Calculated properties

CaAg3Au (I4mm) | r²SCAN | density of states at the Fermi level with spin-orbit coupling 0.39 per eV per atom
YPt2Al5 (Immm) | r²SCAN | unscreened Drude plasma energy 5.13 eV | minimum unscreened plasma energy over polarizations 4.92 eV | lowest plasmon frequency 16.29 eV | plasmonic quality factor −ε<sub>1</sub>/ε<sub>2</sub> at 633 nm 0.02 | solar absorptance of an opaque sample 39 % | light transmittance τ<sub>v</sub> of a 10 nm layer 17 %